First-principles data

With r2SCAN, we obtain for a neutral F interstitial in LiBaP (space group P63/mmc) (24-atom cell) a largest shift of a host atom of 0.408 Å. Calculations on neutral Cu in an interstitial position in ordered Sc0.5In0.5N (space group P1, no. 1) (periodic cell with 24 atoms) with r2SCAN yield a largest shift of a host atom of 0.207 Å. With HSE06, we obtain for a neutral Be interstitial in BeO6V2 (space group C2, no. 5) (periodic cell with 36 atoms) a largest shift of a host atom of 1.217 Å. With r2SCAN, we obtain for a neutral Bi interstitial in Bi3Ca5O12 (space group P-62m, no. 189) (periodic cell with 40 atoms) a largest shift of a host atom of 0.246 Å. Calculations on a neutral Y interstitial in Si4Y3Zn2 (space group C2/m, no. 12) (periodic cell with 27 atoms) with r2SCAN yield a largest shift of a host atom of 0.735 Å. With r2SCAN, we obtain for a neutral Mg interstitial in GaIn2Mg5 (space group C2/m, no. 12) (periodic cell with 32 atoms) a largest shift of a host atom of 2.784 Å. Calculations on neutral H in an interstitial position in In3N7Sc4 (space group Imm2, no. 44) (periodic cell with 28 atoms) with r2SCAN yield a largest shift of a host atom of 0.276 Å. Calculations on a neutral Ag interstitial in AgAlZr (space group P31m, no. 157) (periodic cell with 27 atoms) with r2SCAN yield a largest shift of a host atom of 1.514 Å.